* Ca2Au2In (P4/mbm): DFT (r2SCAN) gold 5d occupation number per atom 9.8, centroid of the occupied Au 5d PDOS (EF = 0) -4.82 eV, indium 5s occupation number per atom 1.6, centroid of the occupied In 5s PDOS (EF = 0) -5.22 eV, indium 5p occupation number per atom 2.8, centroid of the occupied In 5p PDOS (EF = 0) -2.04 eV
* CsHSO4 (#14): DFT (r2SCAN) cesium 5p occupation number per atom 6.0, Cs 5p-band center vs. VBM (occupied states) -5.48 eV, hydrogen 1s occupation number per atom 0.4, H 1s-band center vs. VBM (occupied states) -8.17 eV, sulfur 3p occupation number per atom 1.3, S 3p-band center vs. VBM (occupied states) -5.87 eV
* SmCoAsO (#129): DFT (r2SCAN) arsenic 4p occupation number per atom 3.8, centroid of the occupied As 4p PDOS (EF = 0) -4.08 eV, oxygen 2p occupation number per atom 4.8, centroid of the occupied O 2p PDOS (EF = 0) -4.31 eV
* LaYNi2P2 (P-3m1): DFT (r2SCAN) lanthanum 5d occupation number per atom 2.2, lanthanum 4f occupation number per atom 0.2, centroid of the occupied La 4f PDOS (EF = 0) -2.00 eV, yttrium 4d occupation number per atom 2.1, nickel 3d occupation number per atom 8.9, centroid of the occupied Ni 3d PDOS (EF = 0) -1.98 eV
* Sc6Mg5Ag (#65): DFT (r2SCAN) scandium 3d occupation number per atom 2.0, centroid of the occupied Sc 3d PDOS (EF = 0) -1.04 eV, silver 4d occupation number per atom 9.7, centroid of the occupied Ag 4d PDOS (EF = 0) -5.10 eV
* Ba(BrO3)2·H2O (#15): DFT (r2SCAN) oxygen 2p occupation number per atom 4.8, O 2p-band center vs. VBM (occupied states) -2.06 eV
* TbNpPo4 (Imm2): r²SCAN+rVV10 terbium 5d occupation number per atom 2.0, centroid of the occupied Tb 5d PDOS (EF = 0) -2.17 eV, neptunium 6d occupation number per atom 2.2, centroid of the occupied Np 6d PDOS (EF = 0) -2.73 eV, neptunium 5f occupation number per atom 4.1, centroid of the occupied Np 5f PDOS (EF = 0) -0.73 eV
* GdYPBr2 (#156): r²SCAN+rVV10 gadolinium 5d occupation number per atom 2.0, gadolinium 4f occupation number per atom 7.1, centroid of the occupied Gd 4f PDOS (EF = 0) -5.92 eV, yttrium 4d occupation number per atom 1.9, centroid of the occupied Y 4d PDOS (EF = 0) -3.65 eV, phosphorus 3p occupation number per atom 3.9
* RbY2AgS4 (#63): r²SCAN+rVV10 rubidium 4p occupation number per atom 6.0, Rb 4p-band center vs. VBM (occupied states) -10.23 eV, silver 4d occupation number per atom 9.7, Ag 4d-band center vs. VBM (occupied states) -3.81 eV, yttrium 4d occupation number per atom 1.8, sulfur 3p occupation number per atom 4.9
* U6Fe16Si7C (#225): DFT (r2SCAN) uranium 6d occupation number per atom 3.3, uranium 5f occupation number per atom 2.8, centroid of the occupied U 5f PDOS (EF = 0) -0.98 eV, iron 3d occupation number per atom 6.7, centroid of the occupied Fe 3d PDOS (EF = 0) -2.62 eV, silicon 3p occupation number per atom 3.0
* Au3InGaSn (#11): DFT (r2SCAN) gallium 4s occupation number per atom 1.4, centroid of the occupied Ga 4s PDOS (EF = 0) -6.20 eV, gallium 4p occupation number per atom 2.0, centroid of the occupied Ga 4p PDOS (EF = 0) -4.34 eV, tin 5s occupation number per atom 1.7, centroid of the occupied Sn 5s PDOS (EF = 0) -6.97 eV
* NaCaBiCl6 (#163): r²SCAN+rVV10 bismuth 6s occupation number per atom 2.0, Bi 6s-band center vs. VBM (occupied states) -8.57 eV, bismuth 6p occupation number per atom 1.8, chlorine 3p occupation number per atom 5.6, Cl 3p-band center vs. VBM (occupied states) -1.45 eV
* Li2CuCoF6 (#14): r²SCAN+U copper 3d occupation number per atom 9.1, Cu 3d-band center vs. VBM (occupied states) -1.95 eV, cobalt 3d occupation number per atom 7.1, Co 3d-band center vs. VBM (occupied states) -2.25 eV, fluorine 2p occupation number per atom 5.8, F 2p-band center vs. VBM (occupied states) -4.09 eV
* La5Te4S (I4/mmm): r²SCAN+rVV10 lanthanum 5d occupation number per atom 2.2, lanthanum 4f occupation number per atom 0.2, centroid of the occupied La 4f PDOS (EF = 0) -2.06 eV, tellurium 5s occupation number per atom 1.6, centroid of the occupied Te 5s PDOS (EF = 0) -12.19 eV, tellurium 5p occupation number per atom 4.3
* Sr6CdZr(BO3)6 (#148): DFT (r2SCAN) oxygen 2p occupation number per atom 5.1, O 2p-band center vs. VBM (occupied states) -2.37 eV
* SrCaLa2In4 (#166): DFT (r2SCAN) lanthanum 5d occupation number per atom 2.3, centroid of the occupied La 5d PDOS (EF = 0) -2.01 eV, lanthanum 4f occupation number per atom 0.2, centroid of the occupied La 4f PDOS (EF = 0) -0.82 eV, indium 5s occupation number per atom 1.4, centroid of the occupied In 5s PDOS (EF = 0) -5.38 eV
* olivine-type CaYbInS4: r²SCAN+rVV10 ytterbium 5d occupation number per atom 1.9, ytterbium 4f occupation number per atom 13.2, Yb 4f-band center vs. VBM (occupied states) -1.58 eV, indium 5s occupation number per atom 0.9, In 5s-band center vs. VBM (occupied states) -5.98 eV, indium 5p occupation number per atom 1.5
* ZnGa4Al (#15): DFT (r2SCAN) aluminum 3p occupation number per atom 1.9, centroid of the occupied Al 3p PDOS (EF = 0) -4.70 eV
* WMoTeSe3 (#187): r²SCAN+rVV10 tungsten 5d occupation number per atom 5.0, W 5d-band center vs. VBM (occupied states) -3.41 eV, molybdenum 4d occupation number per atom 5.4, Mo 4d-band center vs. VBM (occupied states) -2.83 eV, tellurium 5s occupation number per atom 1.8, Te 5s-band center vs. VBM (occupied states) -11.38 eV
* Hf4AuGaN2 (#187): DFT (r2SCAN) gallium 4p occupation number per atom 2.2, centroid of the occupied Ga 4p PDOS (EF = 0) -2.68 eV, nitrogen 2p occupation number per atom 4.0, centroid of the occupied N 2p PDOS (EF = 0) -5.75 eV
* VMnRuRh (#216): DFT (r2SCAN) rhodium 4d occupation number per atom 8.3, centroid of the occupied Rh 4d PDOS (EF = 0) -3.43 eV
* CdIn2Te3Se (#1): r²SCAN+rVV10 cadmium 4d occupation number per atom 10, Cd 4d-band center vs. VBM (occupied states) -8.26 eV, indium 5s occupation number per atom 1.1, In 5s-band center vs. VBM (occupied states) -5.86 eV, indium 5p occupation number per atom 1.7, tellurium 5s occupation number per atom 1.8
* Mg2RuPt9 (#123): DFT (r2SCAN) ruthenium 4d occupation number per atom 7.1, centroid of the occupied Ru 4d PDOS (EF = 0) -3.10 eV, platinum 5d occupation number per atom 9.0, centroid of the occupied Pt 5d PDOS (EF = 0) -3.47 eV
* Na2LaCeSn2 (#187): DFT (r2SCAN) lanthanum 5d occupation number per atom 2.2, centroid of the occupied La 5d PDOS (EF = 0) -1.65 eV, lanthanum 4f occupation number per atom 0.1, centroid of the occupied La 4f PDOS (EF = 0) -1.06 eV, cerium 5d occupation number per atom 2.1, centroid of the occupied Ce 5d PDOS (EF = 0) -1.58 eV